| formula | space group | system | functional | remark | ΔHf [eV/atom] | lab value |
|---|---|---|---|---|---|---|
| PdAl3Bi3 | #107 | - | DFT-PBEsol | - | -0.09 | - |
| Sc6C2N | C2/m | - | vdW-DF3-opt2 | doubtful: it includes the strain energy of another functional's geometry | -0.85 | - |
| Li3MgPd4Zn4 | #8 | - | DFT-HSE06 | doubtful: it includes the strain energy of another functional's geometry | -0.58 | - |
| FeRh4ZnIn2 | #123 | - | DFT-r2SCAN | - | -0.44 | - |
| TaRe2Ga | P4/mmm | - | DFT-r2SCAN | - | -0.10 | - |
| BaSrMg5Cu5 | #47 | - | AM05 | doubtful: it includes the strain energy of another functional's geometry | 0.02 | - |
| La3FeGaS7 | #173 | spins ferromagnetic | DFT-r2SCAN | doubtful: it includes the strain energy of another functional's geometry | -1.78 | - |
| Ca3HfCrO7 | I4mm | - | WC | doubtful: it includes the strain energy of another functional's geometry | -3.00 | - |
| RhNi3Ag2 | Amm2 | - | r2SCAN+rVV10 | doubtful: it includes the strain energy of another functional's geometry | 0.29 | - |
| RbNaGeF6 | #149 | - | DFT-PBEsol | - | -2.75 | - |
| MnCo2Ir2ZnGa2 | P4mm | - | BEEF-vdW | - | -0.27 | - |
| Sc4CSb2 | #139 | - | DFT-r2SCAN | - | -1.03 | - |
| CrRu2ZnCd | #59 | - | BEEF-vdW | doubtful: it includes the strain energy of another functional's geometry | 0.13 | - |
| SiCl2F3I | #64 | - | rVV10 | - | -1.92 | - |
| Ag6CdGe | P4/mmm | - | DFT-r2SCAN | - | 0.05 | - |
| L21 CeAu2In | - | - | DFT-PBEsol | - | -0.63 | - |
| MnRh2Pd6 | C2/m | - | SevenNet-0 (machine-learned potential) | not the ground state | -0.02 | - |
| hafnium indium carbide MAX phase | #194 | - | DFT (LDA) | doubtful: it includes the strain energy of another functional's geometry | -0.81 | - |
| La5CoSn | #123 | - | DFT-r2SCAN | - | -0.28 | - |
| MgAl2Ga | #119 | - | DFT-PBEsol | - | -0.02 | - |
| CaMgO4 | P-1 | P-1 order with 58% unlike pairs | DFT-r2SCAN | - | -2.00 | - |
| Na4BiCo3O8 | #166 | - | PBE+U | - | -1.56 | - |
| B2 MgLa | Pm-3m | - | DFT-PBEsol | - | -0.10 | formation enthalpy -5.7 kcal/mol (298 K) |
| H2Zn2O3 | #164 | - | RPA@r2SCAN | doubtful: it includes the strain energy of another functional's geometry | -1.36 | - |
| FeCo3Pd | #1 | P1 order | DFT-HSE06 | doubtful: it includes the strain energy of another functional's geometry | -0.13 | - |
| ordered KInS1.5Te0.5 | #5 | - | AM05 | - | -0.91 | - |
| Ta2Mn4FeIr | #6 | - | MACE-MPA-0 (machine-learned potential) | not the ground state | -0.11 | - |
| ordered MgS0.5Te0.5 | #26 | - | MACE-MPA-0 (machine-learned potential) | - | -1.14 | - |
| CsCaSbCl6 | #149 | - | revTPSS | - | -1.71 | - |
| SnZn5Se2Te4 | #156 | - | DFT-r2SCAN | - | -0.52 | - |
| ordered TiGe0.5Si0.5O4 | #82 | - | WC | doubtful: it includes the strain energy of another functional's geometry | -2.55 | - |
| V3Mo4 | I4/mmm | - | PET-MAD-S 1.6 (machine-learned potential) | - | -0.14 | - |